First-principles data

InBi3Se6 (R3m), temperature: 900, bands: hse06, doping: 19 by Boltzmann transport at a constant relaxation time (r2SCAN's bands fitted to HSE06's, with spin-orbit coupling) -> thermopower at n = 10¹⁹ cm⁻³ and T = 900 K within the constant scattering time approximation -205 μV K⁻¹, conductivity effective mass m*c for 10¹⁹ cm⁻³ n-type doping at 900 K 0.28 m_e, Nv*K* (n-type, 10¹⁹ cm⁻³, 900 K) 0.7, (S²σ)_max for electron doping (CRTA, τ = 10 fs, T = 900 K) 6.8 μW/(cm K²), n-type PF_max (best axis, 900 K, τ = 10 fs) 10.3 μW/(cm K²), ratio of the maximum n-type power factor along the best axis to the worst-axis power factor at the same carrier concentration and 900 K 907.5
W2Ba3O9 (R-3c), temperature: 900, bands: hse06, doping: 19 by Boltzmann transport at a constant relaxation time (r2SCAN's bands fitted to HSE06's, with spin-orbit coupling) -> thermopower at n = 10¹⁹ cm⁻³ and T = 900 K within the constant scattering time approximation -598 μV K⁻¹, conductivity effective mass m*c for 10¹⁹ cm⁻³ n-type doping at 900 K 10.55 m_e, Nv*K* (n-type, 10¹⁹ cm⁻³, 900 K) 0.2, (S²σ)_max for electron doping (CRTA, τ = 10 fs, T = 900 K) 9.4 μW/(cm K²), n-type PF_max (best axis, 900 K, τ = 10 fs) 13.1 μW/(cm K²), ratio of the maximum n-type power factor along the best axis to the worst-axis power factor at the same carrier concentration and 900 K 1.7
AlInCdTe4 (I-4), temperature: 900, bands: hse06, doping: 19 by Boltzmann transport at a constant relaxation time (r2SCAN's bands fitted to HSE06's, with spin-orbit coupling) -> thermopower at n = 10¹⁹ cm⁻³ and T = 900 K within the constant scattering time approximation -435 μV K⁻¹, conductivity effective mass m*c for 10¹⁹ cm⁻³ n-type doping at 900 K 0.57 m_e, Nv*K* (n-type, 10¹⁹ cm⁻³, 900 K) 2.3, (S²σ)_max for electron doping (CRTA, τ = 10 fs, T = 900 K) 41.0 μW/(cm K²), n-type PF_max (best axis, 900 K, τ = 10 fs) 58.5 μW/(cm K²), ratio of the maximum n-type power factor along the best axis to the worst-axis power factor at the same carrier concentration and 900 K 8.4